gas-phase reaction Zr(N(CH3)2)4 + C6H5OH → Zr(OC6H5)(N(CH3)2)3 + HN(CH3)2, second reactant: a molecular model of a phenolic hydroxyl; surface modeled: an oxidised carbon mask, or a resist by PBE0-D3(BJ)//ωB97X-D3(BJ) (remark: not checked against measurements) → enthalpy of reaction at 298 K -78.3 kJ mol⁻¹
the reaction cyclo[CH2CH2CH2CH2CH2]* → cyclo[CH2CH2CH2CH2CH]* + H* on Al-terminated D023-ZrAl3(110) by harmonic transition-state theory on optB88-vdW//rev-vdW-DF2 (remark: the same calculation in rev-vdW-DF2 missed its lab check on barriers) → base-10 logarithm of the forward reaction rate constant in s⁻¹ at 200 °C -0.9, base-10 logarithm of the forward reaction rate constant in s⁻¹ at 300 °C 1.3, base-10 logarithm of the forward reaction rate constant in s⁻¹ at 400 °C 2.9, log10 of the reverse rate constant in s⁻¹ at 300 °C, per site at unit coverages 2.8, log10 of the reactive sticking probability at 300 °C -10.3
gas-phase formation of GaH2(C2H5) and BH2CH2CH3 from GaH(C2H5)2 and BH3 via ligand exchange by collision theory for hard spheres 5 Å across (remark: not checked against measurements; no saddle was found, and the real rate may be far lower) → log10 of an upper bound on the high-pressure-limit rate coefficient in cm³ molecule⁻¹ s⁻¹ at 100 °C -9.2, log10 of an upper bound on the high-pressure-limit rate coefficient in cm³ molecule⁻¹ s⁻¹ at 200 °C -9.2, log10 of an upper bound on the high-pressure-limit rate coefficient in cm³ molecule⁻¹ s⁻¹ at 300 °C -9.1, log10 of an upper bound on the high-pressure-limit rate coefficient in cm³ molecule⁻¹ s⁻¹ at 400 °C -9.1
wurtzite BeO (space group P63mc), oxygen vacancy (V_O), total magnetic moment 1 μB for q = -3 and 0 μB for q = -4, metastable configuration at q = -3 by DD-r²SCAN (remark: one charge is never the lowest (negative U); the same atoms are lower as another defect; an unsure charge correction) → (3-/4-) transition level above the valence band 10.04 eV, (3-/4-) transition level below the conduction band 1.68 eV
zinc-blende ZnTe, iridium dopant on a zinc site (Ir_Zn), best-case growth conditions for incorporation, μ_Ir = 0 eV and μ_Zn = -0.56 eV with the elemental standard states as zero by r²SCAN+rVV10 with HSE06 band edges (remark: the defect may not keep this charge in a larger cell; not checked against measurements) → ΔE_f(q = -3) with the Fermi energy at the VBM 8.95 eV
gaseous SiH3OO, name: silylperoxyl radical by binary-encounter-Bethe (BEB) theory on G0W0 levels//ωB97X-D3(BJ) (remark: not checked against measurements) → Maxwellian EII rate coefficient at kT_e = 2 eV 8.1e-17 m³/s, Maxwellian EII rate coefficient at kT_e = 3 eV 8.7e-16 m³/s, Maxwellian EII rate coefficient at kT_e = 5 eV 7e-15 m³/s, Maxwellian EII rate coefficient at kT_e = 10 eV 4.3e-14 m³/s
defect complex V_O + 2 F near the heterointerface of an amorphous HfO2 film on amorphous InGaZnO4, 0.0 Å deep in a-HfO2, measured from interface 1 by DFT (r2SCAN) (remark: one site in one model; includes a wider rearrangement of the stack; a lower structure may be missing; not checked against measurements) → binding energy (positive if bound) relative to 2 separate atoms of interstitial F 5.5 Å into the amorphous HfO2, Fermi level at the VBM of amorphous InGaZnO4 2.67 eV, binding energy of 2 F atoms relative to separate interstitials 5.5 Å into amorphous HfO2 (positive if bound), Fermi level in the middle of the amorphous InGaZnO4 band gap 1.16 eV
amorphous Ga-Zn-O with Ga:Zn = 1:2, Ga atom (bonded to 5 O; 3.55 Å from the defect) at an O vacancy (charge 0; the missing O was bonded to 4 Zn; nearest metals Zn at 1.5 Å, Zn at 1.6 Å, Zn at 1.9 Å, Zn at 2.2 Å and Zn at 3.1 Å) by LAK on r²SCAN geometries (remark: such values missed their lab check; a learned potential made the glass) → ⁷¹Ga quadrupolar coupling constant C_Q 22.3 MHz
reaction H2* → 2 H* on C-precovered (10.0 nm⁻²), Al-terminated Al3Ta(110), surface cell area 1.4 nm² by optB88-vdW//rev-vdW-DF2 (remark: the same calculation in rev-vdW-DF2 missed its lab check on clean surfaces' barriers; the surface itself rearranges; the layer rearranges into a lower form than its reference; counts from the reactant's rearranged layer; may include a further rebuilding of the surface; a lower path may have been missed) → intrinsic activation energy of the surface step, from the adsorbed reactant 0.42 eV
amorphous Ga-Zn-O with Ga:Zn = 2:1, Ga atom (bonded to 4 O; 3.78 Å from the defect) at an O vacancy (charge +2; the missing O was bonded to 3 Ga; nearest metals Ga at 2.0 Å, Ga at 2.5 Å, Ga at 3.1 Å, Ga at 3.5 Å and Ga at 3.5 Å) by DFT (r2SCAN) (remark: such values missed their lab check; a learned potential made the glass) → ⁷¹Ga quadrupolar coupling constant C_Q 17.5 MHz, electric-field-gradient (EFG) asymmetry η 0.52
C on O's site with added H near the interface of amorphous SiO2 on amorphous InGaZnO4, 4.0 Å into the amorphous InGaZnO4 from interface 1 by HISS (remark: one site in one model; includes a wider rearrangement of the stack; an unsure charge correction; its depth differs with its charge; not checked against measurements) → binding energy with respect to atomic H (positive = exothermic binding), q = +4 → +4 0.59 eV
hexagonal La2O3 (space group P-3m1), nickel dopant on a lanthanum site (Ni_La), charge +1, spin 2, about Cs symmetry, nucleus: Ni with 4 O at 1.86 to 1.93 Å, part of the defect and with the most spin by DD-PBE0 on HSE06 geometries (remark: a lower, rearranged state exists) → Voronoi atomic spin population ρ 2.055 electrons
h-BN (space group P63/mmc), Si on B's site, at the measured lattice, charge 0, spin 1/2, about C3v symmetry, nucleus: N with 3 B at 1.45 Å, 3.08 Å from the atom with the most spin by hybrid DFT (HSE06) → ¹⁴N A-tensor eigenvalue of smallest magnitude 11.9 MHz, nitrogen-14 hyperfine interaction tensor eigenvalue with the middle absolute value 11.9 MHz, largest-magnitude principal component of the nitrogen-14 hyperfine interaction 23.1 MHz, part of the ¹⁴N hyperfine constant a_iso due to core-electron spin polarization -3.30 MHz
wurtzite AlN, oxygen–magnesium defect pair (O_N–Mg_Al), charge +1, spin 1/2, about Cs symmetry, nucleus: Mg with 3 N at 1.98 to 2.21 Å and 1 O at 2.02 Å, part of the defect, 2.21 Å from the atom with the most spin by DD-PBE0 on HSE06 geometries (remark: the isotropic part lacks core polarization) → isotropic hyperfine constant a(²⁵Mg) 10.4 MHz, b(²⁵Mg) = (A∥ − a)/2 -2.03 MHz
Ru (space group Fm-3m), relaxed shear on the (111) plane in the [11-2] direction at a fixed hydrostatic pressure of −2 GPa, stress and strain measured from equilibrium at that pressure by DFT (r2SCAN) → separation of the neighboring ruthenium atoms pulled apart most when sheared to 0% strain 2.682 Å, separation of the neighboring ruthenium atoms pulled apart most when sheared to 1.4% strain 2.698 Å, separation of the neighboring ruthenium atoms pulled apart most when sheared to 3.5% strain 2.723 Å, separation of the neighboring ruthenium atoms pulled apart most when sheared to 7% strain 2.768 Å
alpha-Al2O3 (space group R-3c), Ge on Al's site next to La on Al's site, charge +2, spin 1/2, about C1 symmetry, nucleus: O with 3 Al at 1.87 to 1.94 Å, 1 O at 2.09 Å and 1 La at 2.21 Å, 2.09 Å from the atom with the most spin by PBEsol on HSE06 geometries → ¹⁷O Fermi contact term -50.3 MHz, ¹⁷O dipolar hyperfine coupling T (A∥ = a_iso + 2T) -51.6 MHz, C_Q(¹⁷O) -3.90 MHz, Voronoi atomic spin population ρ 0.310 electrons
reaction Al(CH3)2Cl* → Al(CH3)2* + Cl* on Al-terminated γ-TiAl(110) precovered with 8.8 CH3 per nm², surface cell area 1.37 nm² by rev-vdW-DF2 (remark: the layer has a lower arrangement that the search missed; the barrier may be too high, as the path starts above the reactants' lowest state; the saddle has no imaginary mode on a rigid slab; the surface itself rearranges; counts from the reactant's rearranged layer; the top may be too high, as its layer is in a higher form than the reactant's; the search may have missed a lower arrangement of the layer; may include a further rebuilding of the surface; the layer is metastable) → d_TS(Al-Cl), breaking bond 2.81 Å, net QTAIM charge on the adsorbate in the transition state -0.74 e, ZPE difference between transition state and initial state -0.02 eV
acid dissociation [Ti(C3H3O4)2(OH)2(H2O)] ⇌ [Ti(C3H2O4)2(OH)(H2O)]⁻ + H2O + H⁺ in aqueous solution, ligand, in any protonation state: malonate by PBE0-D3(BJ)/SMD//B3LYP-D4 with no outer waters and a literature proton hydration energy (remark: the same calculation in ωB97M-V/SMD missed its lab check; the method's mean absolute error on like measurements is 4.1 log units) → acid ionization constant (pK_a) at 25 °C -3.4
initially bare GaAs(110), after adsorbing 6.7 HBr per nm², 1.35 nm² cell by r²SCAN+rVV10 (remark: a rebuilt layer, which a real surface needn't reach) → Bader charge before modification (mean), lifted surface Ga bonded to 1 added Br 0.68 e, mean net Bader charge after modification, lifted surface Ga atoms bonded to 1 added Br atoms 0.98 e, average length on the unmodified surface of the back bonds to As that stay intact, for surface Ga later lifted and bonded to 1 added Br 2.417 Å, d_avg of uncleaved gallium–arsenic back bonds once the surface is modified (lifted surface Ga carrying 1 added Br) 2.447 Å
TaTiN2 (space group I41/amd), gold interstitial migration, alloy with ordered site occupancies by DFT (r2SCAN) (remark: not checked against measurements) → energy barrier for migration parallel to [100] 2.08 eV, migration energy for three-dimensional diffusion 2.20 eV, transition-state solution energy of Au, highest saddle, vs. elemental bulk Au 12.39 eV, relative energy of the true interstitial configuration, referenced to the most stable configuration with the atom on a host site 1.30 eV, migration barrier for purely interstitial diffusion, without occupying a host lattice site 0.78 eV
amorphous multicomponent oxide with In, Ga and Zn cations in a mole ratio of 4:1:1, In atom (bonded to 6 O; 3.82 Å from the defect) at an O vacancy (charge +2; the missing O was bonded to 2 In, 1 Ga and 1 Zn; nearest metals Zn at 2.2 Å, Ga at 2.3 Å, In at 2.5 Å, In at 2.5 Å and Ga at 3.2 Å) by HSE06 on r²SCAN geometries (remark: such values missed their lab check, which had only other elements; a learned potential made the glass; includes a lasting rearrangement of the glass) → ¹¹⁵In quadrupole coupling C_Q (eQV_zz/h) 160 MHz
Ta5N6 (space group P63/mcm), Sn on Ta's site, the lowest of the inequivalent sites by RPBE on r²SCAN geometries (remark: not checked against measurements) → defect formation energy of dissolved Sn, chemical potentials fixed by bulk Sn and bulk Ta 4.38 eV
post-reaction complex of the ligand exchange ZrCl4 + GeH4 → ZrHCl3 + GeH3Cl in the gas phase, spin singlet by r²SCAN-D4//ωB97X-D3(BJ) (remark: not checked against measurements) → 298 K enthalpy referenced to the isolated reactants 110.6 kJ mol⁻¹
4H-SiC, titanium–silicon defect pair (Ti_Si–Si_C), 4H polytype, charge +3, Cs symmetry, atom: the defect's Si, with 4 C, 1 Ti and 3 Si as neighbours by DFT (r2SCAN) (remark: the ground state's spin is unsure) → highest local vibrational mode (LVM) frequency with only this atom allowed to move 571 cm⁻¹, Einstein-oscillator wavenumber ν̃_E for one atom vibrating along its second-stiffest axis in an otherwise rigid lattice 520 cm⁻¹, ν̃_E (softest axis, all other atoms fixed) 479 cm⁻¹
(CH3)3CNH2(ads) on CH2CHCH2-precovered Mo(110) with a CH2CHCH2 areal density of 2.7 × 10^14 cm⁻², surface cell area 1.12 nm² by rev-vdW-DF2 → q_Bader(ads) -0.01 e, work function shift upon adsorption -0.63 eV, largest harmonic frequency of the adsorbed species 3365 cm⁻¹
amorphous In-Zn-O with In:Zn = 5:1, O atom (neighbours In at 2.08 Å (which has 5 O), In at 2.12 Å (5 O), In at 2.21 Å (6 O), Zn at 2.25 Å (5 O); 3.72 Å from the defect) at an O vacancy holding two H (charge 0; as two H on metals; the missing O was bonded to 3 In; nearest metals In at 1.8 Å, In at 2.3 Å, In at 2.4 Å, In at 3.1 Å and In at 3.3 Å) by DFT (r2SCAN) (remark: not checked against measurements; a learned potential made the glass; with the core hole its sign may differ) → ΔE_B(O 1s, initial state) with respect to the pristine-film O average -0.23 eV, initial-state contribution to the O 1s binding energy shift, referenced to the same atom with no defect present -0.45 eV
clean Si(111) 2×2, adatom/rest-atom reconstructed, intact adsorbed MeOH, surface concentration Γ = 0.65 nm⁻² by r²SCAN on r²SCAN+rVV10 geometries (remark: the real surface's full reconstruction is left out) → adsorption-induced vacuum level shift ΔE_vac (relative to the surface without adsorbate) -1.03 eV
amorphous multicomponent oxide with In, Ga and Zn cations in a mole ratio of 1:2:1, O atom (bonded to 1 In, 1 Ga and 1 Zn; 3.09 Å from the defect) at an O vacancy (charge +2; the missing O was bonded to 2 In and 1 Ga; nearest metals Ga at 2.4 Å, In at 2.4 Å, In at 2.4 Å, Zn at 3.0 Å and In at 3.6 Å) by DFT (r2SCAN) (remark: not checked against measurements; a learned potential made the glass; without the cell's charged background, about 0.2 eV higher per unit of positive charge; with the core hole its sign may differ) → ΔE_B(O 1s, initial state) with respect to the pristine-film O average -0.02 eV, initial-state contribution to the O 1s binding energy shift, referenced to the same atom with no defect present 0.32 eV
Ge-I, boron-vacancy complex (V_Ge–B_Ge), total magnetic moment 1 μB for q = 0 and 0 μB for q = -1 by hybrid DFT (HSE06) (remark: the spin is unsure; the pair isn't bound at some charges; such values missed their lab check) → ΔE_rel at q = 0, initial geometry q = -1 0.11 eV, Huang–Rhys S of the final charge state 0 after a vertical transition at the geometry of charge state -1 9.9, accepting-mode phonon energy ħΩ for charge state 0, along the 0/-1 configuration coordinate 11 meV, ΔE_rel at q = -1, initial geometry q = 0 0.13 eV, Huang–Rhys S of the final charge state -1 after a vertical transition at the geometry of charge state 0 11, accepting-mode phonon energy ħΩ for charge state -1, along the 0/-1 configuration coordinate 12 meV
one adsorbed Os atom on an Au(100) substrate by r²SCAN+rVV10 (remark: this method missed its lab check on metal adatoms; the adatom is metastable, as it's lower once it enters or rearranges the surface) → atomic adsorption energy with respect to the isolated atom (negative means binding) -4.552 eV
post-reaction complex of the ligand exchange RhF6 + Ga(CH3)3 → Rh(CH3)F5 + Ga(CH3)2F in the gas phase, on the quartet potential energy surface by PBE0-D3(BJ)//ωB97X-D3(BJ) (remark: not checked against measurements) → 298 K enthalpy referenced to the isolated reactants -466.9 kJ mol⁻¹
am-In2O3, O atom (bonded to 4 In; 3.85 Å from the defect) at interstitial H (charge +1; as a hydroxyl; nearest metals In at 2.5 Å, In at 2.6 Å, In at 2.7 Å, In at 2.8 Å and In at 3.0 Å) by DFT (r2SCAN) (remark: not checked against measurements; a learned potential made the glass; without the cell's charged background, about 0.2 eV higher per unit of positive charge; with the core hole its sign may differ) → ΔE_B(O 1s, initial state) with respect to the pristine-film O average 0.51 eV, initial-state contribution to the O 1s binding energy shift, referenced to the same atom with no defect present 0.15 eV